{"compound": "alpha-quartz GeO2", "system": "O vacancy, total magnetic moment 0 μB for q = +2 and 1 μB for q = +1", "method": "r2SCAN", "remark": "one charge is never the lowest (negative U); one vibration describes it poorly; such values missed their lab check", "Huang–Rhys factor for lattice relaxation after the charge-state change +1 → +2, evaluated in charge state +2": 81, "energy of the effective phonon mode at charge +2, 1D configuration coordinate for the +2/+1 transition [meV]": 23, "energy of the effective phonon mode at charge +1, 1D configuration coordinate for the +2/+1 transition [meV]": 23}
{"compound": "HfZrO4", "space_group": "Pc, no. 7", "system": "H-vacancy pair (H_i–V_O), O site, CN = 2 Hf + 2 Zr, ⟨d⟩ = 2.19 Å, M = 0 μB (q = -1) and 1 μB (q = -2), metastable geometry for q = -2", "method": "HSE06", "total mass-weighted distortion ΔQ (-1/-2) [amu^½ Å]": 2.55, "maximum ionic displacement between the -1 and -2 charge states [Å]": 0.30}
{"compound": "SrF2 (111)", "system": "reaction Sr(NMe2)2* → Sr vacancy + Sr(NMe2)2(g) at a top Sr atom (originally bonded to 7 F), periodic surface cell, 1.29 nm² in area", "method": "rev-vdW-DF2//r2SCAN+rVV10", "remark": "not checked against measurements", "etch product desorption energy [eV]": 5.13}
{"compound": "otherwise hydrogen-terminated diamond(111)", "system": "reaction H(g) + CH3* → CH4(g) (abstraction by a radical) at a surface C atom, H adsorbed on a neighbouring C atom, 0.88 nm² slab cell", "method": "HSE06-D3(BJ)//r2SCAN+rVV10", "remark": "r2SCAN+rVV10 missed its lab check on barriers", "activation barrier relative to the adsorbed state [eV]": 1.20, "relative energy of the transition state (zero = separated reactants) [eV]": 1.19, "reverse barrier from the adsorbed products [eV]": 2.40}